First-principles data

## HfTi3CN3 (Amm2, #38), neutral C vacancy defect (Vac_C), supercell size: 32 atoms
hybrid DFT (HSE06) results
average DOS within approximately ±0.4 eV of the Fermi level: 0.306 states/eV per atom

## ordered Sr1.5Ca0.5RhAgN (Fmmm, #69)
hybrid DFT (HSE06) results
atomic volume: 22 Å3/atom

## Mn2HoSi2 (I4/mmm, #139)
DFT (LDA) results
average DOS within approximately ±0.2 eV of the Fermi level: 3.503 states/eV per atom
DOS spin polarization near EF: -58.31 %
highest spin magnetic moment among all atomic sites: 3.641 Bohr magnetons

## ZnRh5Mo4 (P4/mmm, #123)
WC results
average DOS within approximately ±0.2 eV of the Fermi level: 0.564 states/eV per atom

## Al3ScTe6 (R3, #146)
DFT (PBEsol) results
atomic volume: 27 Å3/atom

## Sn2ZnSr (P21/m, #11), substitutional Ga on the Zn site (Ga_Zn), 12.5% Ga substitution
DFT (r2SCAN) results
length of lattice vector a: 5.014 Å
unit cell dimension b: 4.574 Å
c-axis length: 9.913 Å
average nearest-neighbor distance at the 5-coordinate dopant site: 2.810 Å
ΔV_atom/V_atom: 0.789 %

## BiSb3P4S4 (P1)
r²SCAN+rVV10 results
hole effective mass (harmonic mean over directions): 0.386 m_e

## Pt2BaP (I41/amd, #141), substitutional C on the P site (C_P), 1 in every 8 substituted
DFT (r2SCAN) results
length of lattice vector a: 5.268 Å
c-axis length: 14.69 Å
average nearest-neighbor distance at the 4-coordinate dopant site: 2.032 Å
ΔV_atom/V_atom: -2.703 %

## (101)-oriented rubidium hexabromotellurate surface (I4/m, #87), 6.2 Å slab
DFT (PBEsol) results
ionization energy: 6.2 eV

## MgGa2Te4 (I-42m), (101) surface, 5.4 Å film
hybrid DFT (HSE06) results
computed smallest direct gap: 2.071 eV

## (100)-oriented VAgSrTe3 surface (P21/m, #11), 7.6 Å slab
PET-OMat-S (machine-learned potential) results
surface energy: 0.4 J/m2

## Au2Sc3Mg (Pmc21, #26), substitutional Sn on the Mg site (Sn_Mg), 1 in every 4 substituted
DFT (LDA) results
average DOS within approximately ±0.4 eV of the Fermi level: 0.734 states/eV per atom